Calculated properties

We ran r2SCAN on H$_2$LiOSc (P$\bar{6}$m2) and found that its formation energy is -1.54 eV/atom.
We ran r2SCAN on BH$_4$PaY$_2$ (R3m) and found that its formation energy is -0.56 eV/atom.
We ran HSE06 on AlO$_2$Tl (I$\bar{4}$2d) and found that its formation energy is -2.15 eV/atom.
When BeIr$_2$Li (P$\bar{6}$m2) is calculated with r2SCAN, the formation energy is -0.35 eV/atom.